Computed values

TM run on cubic NaScRuH₆ (space group No. 216) finished: electron effective mass = 0.85 m_e
HISS run on tetragonal SrAl₂S₄ (space group No. 97) finished: electron effective mass = 0.53 m_e
r²SCAN run on InAl2P2As (space group I-4m2) (remark: doubtful) finished: electron effective mass = 0.34 m_e
LDA run on rhombohedral Ca₃MoO₆ (space group No. 148) finished: electron effective mass = 1.55 m_e
GGA-PBEsol run on triclinic BaAlGaSiSe₆ (space group No. 1) finished: electron effective mass = 0.41 m_e
r2SCAN+D3(BJ) run on rhombohedral CaZn₂WO₆ (space group No. 146) (remark: doubtful) finished: electron effective mass = 1.63 m_e
SCAN+rVV10 run on rhombohedral Pb₂SBr₂ (space group No. 166) finished: electron effective mass = 0.31 m_e
LAK run on LiFeF6 (space group R-3) (remark: doubtful) finished: electron effective mass = 5.23 m_e
r²SCAN run on trigonal CaMg₅Sb₄ (space group No. 164) finished: electron effective mass = 0.31 m_e
HSE run on HgCd3SeTe3 (space group P3m1) finished: electron effective mass = 0.07 m_e
HSE06+D3(BJ) run on trigonal ZrSn₂S₃Se₃ (space group No. 156) finished: electron effective mass = 0.47 m_e
GGA-PBEsol run on tetragonal Rb₃KNa₄S₄ (space group No. 107) finished: electron effective mass = 0.28 m_e
GGA-PBEsol run on monoclinic CaSnP₂O₈ (space group No. 12) finished: electron effective mass = 0.66 m_e
GGA-PBEsol run on tetragonal SrPbO₃ (space group No. 140) (remark: doubtful: the gap is so narrow that the bands may be inverted) finished: electron effective mass = 0.20 m_e
LDA run on KLi2F3 (space group I4/mmm) finished: electron effective mass = 0.61 m_e
revTPSS run on rhombohedral BaPtF₆ (space group No. 166) (remark: doubtful) finished: electron effective mass = 1.62 m_e